Calculated properties

Calculations on Ta substituting for Zr (15-fold site) in MgZr3N (space group Cmcm) (1 in 18) with r2SCAN yield a D(E) averaged from about 0.4 eV below to about 0.4 eV above E_F of 0.597 states/eV per atom.

Calculations on Zr3Ag (space group Pm-3n) with AM05 yield a D(E) averaged from about 0.4 eV below to about 0.4 eV above E_F of 1.180 states/eV per atom.

Calculations on a neutral Fe-on-Al antisite in Zr6FeAl2 (space group P-62m) (27-atom cell) with PBEsol yield a D(E) averaged from about 0.4 eV below to about 0.4 eV above E_F of 1.105 states/eV per atom.

Calculations on Ca₂Ag₅Zn₅ (space group Pmmm, orthorhombic) with r²SCAN+rVV10 yield a D(E) averaged from about 0.4 eV below to about 0.4 eV above E_F of 0.409 states/eV per atom.

Calculations on Y_Ru in ruthenium diboride (RuB₂) (space group Pmmn, orthorhombic) (1 out of 8) with HSE06 yield a D(E) averaged from about 0.4 eV below to about 0.4 eV above E_F of 0.197 states/eV per atom.

Calculations on Pd₆Sn₂P (space group P31m, trigonal) with optB88-vdW yield a D(E) averaged from about 0.4 eV below to about 0.4 eV above E_F of 0.293 states/eV per atom.

With PBEsol, we obtain for Fe₂CrO₅ (space group C2/c, monoclinic) a D(E) averaged from about 0.4 eV below to about 0.4 eV above E_F of 0.698 states/eV per atom and a largest atomic spin magnetic moment of 1.967 Bohr magnetons.

With TASK, we obtain for Ta3Si (space group I-4) a D(E) averaged from about 0.4 eV below to about 0.4 eV above E_F of 0.542 states/eV per atom.